Calculated properties

Q: What does r2SCAN ΔSCF on r2SCAN+rVV10 geometries give for an O atom (bonded to O and 2 Hf of the surface) of adsorbed atomic O on amorphous HfO2 with a surface fluorine density of 6.7 nm⁻² (θ = 0.84 nm⁻²) (remark: not checked against measurements; one small patch, and a learned potential made the glass; the surface is metastable, as it has a lower form; a bond of the surface opens; less sure, as electrons probably drifted into a level that the hole pulls down)?
A: The core-level O 1s binding-energy shift (relative to O bonded to 2 H in gaseous H2O) is -2.17 eV and the final-state (screening) part of the O 1s shift (relative to O bonded to 2 H in gaseous H2O) is -3.98 eV.

Q: What does r2SCAN ΔSCF give for Be on Si's site next to interstitial O in 4H-SiC (P63mc) (4H polytype, charge 0, on the Si site with 4 C at 1.89 to 1.90 Å, atom: O with 1 Be at 1.50 Å and 2 C at 1.58 Å, part of the defect) (remark: such values missed their lab check)?
A: The core-level O 1s binding-energy shift (relative to O on C's site at charge +2) is -1.70 eV, the initial-state part of the O 1s shift (relative to O on C's site at charge +2) is -2.04 eV and the final-state (screening) part of the O 1s shift (relative to O on C's site at charge +2) is 0.34 eV.

Q: What does r2SCAN ΔSCF give for an O atom (neighbours Zn at 1.97 Å (which has 4 O), In at 2.02 Å (5 O), Zn at 2.04 Å (5 O); 3.74 Å from the defect) at an O vacancy (charge 0; the missing O was bonded to 1 In and 3 Zn; nearest metals Zn at 1.9 Å, In at 2.2 Å, Zn at 2.3 Å, Zn at 2.3 Å and In at 3.3 Å) in amorphous In-Zn oxide (In:Zn = 2:1) (remark: not checked against measurements; a learned potential made the glass; includes a lasting rearrangement of the glass)?
A: The core-level O 1s binding-energy shift (relative to its element's mean in the defect-free film) is -0.17 eV.

Task: estimate the HSE06 ΔSCF on r2SCAN geometries result for H_i-Hf_Al in α-Al2O3 (R-3c) (charge -2, atom: O with 2 Al at 1.75 to 1.79 Å and 1 Hf at 2.10 Å, 2.1 Å from the defect) (remark: such values missed their lab check).
Answer: core-level O 1s binding-energy shift (relative to the perfect crystal) -1.99 eV

Q: What does r2SCAN ΔSCF on HSE06 geometries give for an O atom (bonded to 2 Al at 1.76 to 1.82 Å and 1 Ga at 1.96 Å; 0.9 Å into the amorphous Al2O3 from the interface) in a stack of amorphous Al2O3 on amorphous InGaZnO4 (remark: atoms' shifts narrowly missed their lab check; one small model of the interface)?
A: The core-level O 1s binding-energy shift (relative to the mean line inside the amorphous Al2O3) is -0.57 eV.

Q: What does LAK ΔSCF on r2SCAN geometries give for an O atom (neighbours Ga at 1.86 Å (which has 5 O), Ga at 1.87 Å (5 O), Ga at 2.06 Å (5 O), Zn at 2.43 Å (5 O)) in amorphous Ga-Zn oxide (Ga:Zn = 5:1) (defect-free, quenched sample 5) (remark: not checked against measurements; a learned potential made the glass)?
A: The core-level O 1s binding-energy shift (relative to its element's mean in the defect-free film) is -0.28 eV.

Task: estimate the HSE06 ΔSCF on r2SCAN geometries result for Ca_Zr-Al_Zr in monoclinic ZrO2 (charge -3, atom: O with 1 Al at 1.83 Å, 1 Zr at 2.02 Å and 1 Ca at 2.33 Å, 1.8 Å from the defect) (remark: such values missed their lab check).
Answer: core-level O 1s binding-energy shift (relative to the same site in the perfect crystal) -1.30 eV and core-level O 1s binding-energy shift (relative to the mean over O's sites in the perfect crystal) -1.55 eV

Q: What does HSE06 ΔSCF on r2SCAN geometries give for Hf on Y's site next to Si on Y's site in cubic Y2O3 (Ia-3) (charge 0, on the Y site with 6 O at 2.25 to 2.33 Å, atom: O with 1 Hf at 2.05 Å and 2 Y at 2.17 to 2.19 Å, 2.1 Å from the defect) (remark: such values missed their lab check)?
A: The core-level O 1s binding-energy shift (relative to the perfect crystal) is -0.36 eV.

Q: What does r2SCAN ΔSCF give for an O atom (neighbours Ga at 1.87 Å (which has 4 O), Zn at 1.96 Å (4 O), Zn at 2.04 Å (5 O), Zn at 2.08 Å (4 O)) in amorphous mixed oxide of indium, gallium and zinc in the atomic proportions 5:1:3 (quenched sample no. 5, free of defects) (remark: not checked against measurements; a learned potential made the glass)?
A: The core-level O 1s binding-energy shift (relative to its element's mean in the defect-free film) is 0.72 eV.

Task: estimate the PBEsol ΔSCF on r2SCAN+rVV10 geometries result for an O atom (in C4H10GaO3; bonded to H and O; donating an H bond to O) of the adsorbed product of the step O-GaEt2* + O3 → O-GaEt(CH2CH2-OOOH)* (earlier: GaEt3 binds at O-H and loses Et as C2H6) on hydroxylated β-Ga2O3(010), with 5.8 terminal OH and 5.8 bridging OH per nm² (coverage 0.73 per nm²) (remark: not checked against measurements; the product may have lower forms; less sure, as electrons probably drifted into a level that the hole pulls down).
Answer: core-level O 1s binding-energy shift (relative to O bonded to O in gaseous O3) -3.47 eV

Q: What does r2SCAN ΔSCF give for an O atom (of a hydroxyl; neighbours Zn at 1.96 Å (which has 4 O), In at 2.21 Å (6 O), In at 2.39 Å (6 O); H at 1.009 Å; 1.01 Å from the defect) at interstitial H (charge +1; as a hydroxyl; nearest metals Zn at 2.4 Å, In at 2.6 Å, In at 2.7 Å, In at 2.8 Å and Zn at 2.8 Å) in amorphous In-Zn oxide (In:Zn = 5:1) (remark: a learned potential made the glass; without the cell's charged background, about 0.2 eV higher per unit of positive charge)?
A: The core-level O 1s binding-energy shift (relative to its element's mean in the defect-free film) is 1.28 eV.

Q: What does RPBE ΔSCF on r2SCAN+rVV10 geometries give for an O atom (in CH3O; bonded to C, and to 3 Ru of the surface) of the adsorbed product of the step MeOH → OMe* + H* (MeOH dissociates at a bond to H) on (2×2)-O/Ru(0001) (0.25 ML, hcp hollow) (θ = 0.99 nm⁻²) (remark: not checked against measurements; the product may have lower forms)?
A: The core-level O 1s binding-energy shift (relative to O bonded to H and C in gaseous MeOH, after adding the adsorbate-free surface's work function) is -2.63 eV.

Q: What does r2SCAN ΔSCF on r2SCAN+rVV10 geometries give for an O atom (bonded to H and C, and to Ti of the surface) of intact adsorbed EtOH on bare anatase TiO2(101) (coverage 0.86 per nm²) (remark: not checked against measurements)?
A: The core-level O 1s binding-energy shift (relative to O bonded to H and C in gaseous EtOH) is 0.09 eV, the initial-state part of the O 1s shift (relative to O bonded to H and C in gaseous EtOH) is 2.03 eV and the final-state (screening) part of the O 1s shift (relative to O bonded to H and C in gaseous EtOH) is -1.94 eV.

Q: What does r2SCAN ΔSCF give for an O atom (neighbours Ga at 1.93 Å (which has 5 O), In at 2.12 Å (6 O), In at 2.16 Å (6 O), In at 2.33 Å (5 O); 2.7 Å from the defect) at an O vacancy holding one H (charge +1; as H on metal; the missing O was bonded to 3 In and 1 Ga; nearest metals In at 2.1 Å, Ga at 2.2 Å, In at 2.2 Å, In at 2.5 Å and In at 3.4 Å) in amorphous In-Ga oxide (In:Ga = 3:1) (remark: not checked against measurements; a learned potential made the glass; without the cell's charged background, about 0.2 eV higher per unit of positive charge)?
A: The core-level O 1s binding-energy shift (relative to its element's mean in the defect-free film) is 0.26 eV.

Task: estimate the PBEsol ΔSCF on r2SCAN+rVV10 geometries result for a surface O atom (bonded to H and 2 La, and to Al of the adsorbate; donating an H bond to O; 0.2 Å above the adsorbate-free surface's top heavy atom) beside the adsorbed product of the step O-H* + AlMe2Cl → O-AlMeCl* + CH4 on (0001)-oriented hexagonal La2O3 with a hydroxylated surface carrying 10.0 OH sites per nm² (θ = 0.83 nm⁻²) (remark: its lab check passed, but had no case like this; one of several forms of this termination; the surface is metastable, as it has a lower form; the substrate's O line converged slowly; the product may have lower forms; a little less sure, as it converged slowly).
Answer: core-level O 1s binding-energy shift (relative to the substrate's own line) 2.85 eV

Q: What does r2SCAN ΔSCF on HSE06 geometries give for an O atom (bonded to 1 H at 0.96 Å, 1 Ga at 2.05 Å and 1 In at 2.07 Å; bonded to the added H; 0.9 Å into the amorphous InGaZnO4 from the interface) at interstitial H (charge +1; 0.6 Å into the amorphous InGaZnO4 from the interface) in a stack of a-SiO2-coated a-InGaZnO4 (model structure 2) (remark: atoms' shifts narrowly missed their lab check; one small model of the interface; atoms move off their sites)?
A: The core-level O 1s binding-energy shift (relative to the same atom without the defect) is 1.73 eV.

Task: estimate the HSE06 ΔSCF result for an O atom (bonded to 1 Si at 1.66 Å and 2 Hf at 2.14 to 2.44 Å; 1.7 Å from the defect's centre; 0.4 Å into the amorphous HfO2 from the SiO2/HfO2 interface nearest the channel's upper face) at an O vacancy (charge 0; 0.1 Å into the amorphous HfO2 from the SiO2/HfO2 interface nearest the channel's upper face) in a stack of HfO2/SiO2 on Si(001) (remark: atoms' shifts narrowly missed their lab check; one small model of the interface; includes a wider rearrangement of the stack; atoms move off their sites).
Answer: core-level O 1s binding-energy shift (relative to the same atom without the defect) 0.32 eV

Task: estimate the r2SCAN ΔSCF on HSE06 geometries result for an O atom (bonded to 1 H at 0.98 Å, 1 Zr at 2.25 Å and 2 Hf at 2.27 Å; bonded to the added H; 4.4 Å into the amorphous Hf0.5Zr0.5O2 from the SiO2/Hf0.5Zr0.5O2 interface nearest the channel's upper face) at interstitial H (charge +1; 4.9 Å into the amorphous Hf0.5Zr0.5O2 from the SiO2/Hf0.5Zr0.5O2 interface nearest the channel's upper face) in a stack of Hf0.5Zr0.5O2/SiO2 on a (001)-oriented silicon substrate (remark: atoms' shifts narrowly missed their lab check; one small model of the interface; a final state kept from drawing electrons into an empty level; includes this model's interface dipole).
Answer: core-level O 1s binding-energy shift (relative to the mean line inside the amorphous SiO2 on the channel's upper face without the defect) 0.43 eV

Q: What does HSE06 ΔSCF give for an O atom (bonded to 1 H at 1.02 Å, 1 Ga at 1.84 Å and 1 Hf at 2.15 Å; bonded to the added H; at the interface) at an O vacancy with added 2 H (charge +4; 1.8 Å into the amorphous HfO2 from the interface) in a stack of a-HfO2/a-InGaZn4O7 stack (remark: atoms' shifts narrowly missed their lab check; one small model of the interface; includes a wider rearrangement of the stack; the passivant doesn't stay bonded at the defect)?
A: The core-level O 1s binding-energy shift (relative to the same atom without the defect) is 1.97 eV.

Task: estimate the PBEsol ΔSCF on r2SCAN+rVV10 geometries result for an O atom (bonded to C; O-C 1.14 Å; one of 3 alike) of intact adsorbed dicobalt hexacarbonyl tert-butylacetylene on bare Pnma-NiSi(010) (shortest cell edge along b) (θ = 0.44 nm⁻²) (remark: not checked against measurements; the thin slab distorts; the surface is metastable, as it has a lower form; partly dissociated, with a bond stretched by over 18%; a bond of the surface opens; a charge-transfer final state, so the main line may lie higher).
Answer: core-level O 1s binding-energy shift (relative to O bonded to C in gaseous CCTBA, after adding the adsorbate-free surface's work function) -2.02 eV

Task: estimate the HSE06 ΔSCF on r2SCAN geometries result for an O atom (neighbours Ga at 1.83 Å (which has 5 O), Ga at 1.88 Å (5 O), Ga at 1.99 Å (6 O); 2.65 Å from the defect) at interstitial H (charge -1; as H on metal; nearest metals Ga at 1.5 Å, In at 2.3 Å, Ga at 3.2 Å, In at 3.3 Å and Ga at 3.3 Å) in amorphous In-Ga mixed oxide with a molar In-to-Ga ratio of 1:1 (remark: not checked against measurements; a learned potential made the glass; usually not the lowest form at this charge; without the cell's charged background, about 0.2 eV higher per unit of positive charge).
Answer: core-level O 1s binding-energy shift (relative to its element's mean in the defect-free film) 0.31 eV

Task: estimate the PBEsol ΔSCF on HSE06 geometries result for an O atom (bonded to 3 Al at 1.77 to 1.83 Å; 3.6 Å from the defect's centre; 1.0 Å into the amorphous Al2O3 from the interface) at interstitial H (charge -1; 1.1 Å into the amorphous Al2O3 from the interface) in a stack of amorphous Al2O3 layer on beta-Ga2O3(-201) (remark: atoms' shifts narrowly missed their lab check; one small model of the interface; the glass has partly ordered).
Answer: core-level O 1s binding-energy shift (relative to the same atom without the defect) -0.21 eV, initial-state part of the O 1s shift (relative to the same atom without the defect) -0.22 eV and final-state (screening) part of the O 1s shift (relative to the same atom without the defect) 0.01 eV

Task: estimate the r2SCAN ΔSCF result for an O atom (neighbours Zn at 1.90 Å (which has 3 O), In at 2.11 Å (5 O), In at 2.14 Å (6 O), In at 2.46 Å (6 O); 2.28 Å from the defect) at an O vacancy (charge +2; the missing O was bonded to 2 In and 1 Zn; nearest metals In at 2.3 Å, Zn at 2.4 Å, In at 2.6 Å, Zn at 2.9 Å and In at 3.1 Å) in amorphous mixed oxide of indium, gallium and zinc in the atomic proportions 4:1:1 (remark: not checked against measurements; a learned potential made the glass; without the cell's charged background, about 0.2 eV higher per unit of positive charge).
Answer: core-level O 1s binding-energy shift (relative to its element's mean in the defect-free film) 0.10 eV

Q: What does HSE06 ΔSCF on r2SCAN geometries give for an O atom (neighbours Ga at 2.00 Å (which has 6 O), Zn at 2.02 Å (4 O), In at 2.19 Å (6 O), In at 2.19 Å (5 O)) in amorphous mixed oxide of indium, gallium and zinc in the atomic proportions 1:2:1 (quenched sample no. 8, free of defects) (remark: not checked against measurements; a learned potential made the glass)?
A: The core-level O 1s binding-energy shift (relative to its element's mean in the defect-free film) is -0.24 eV.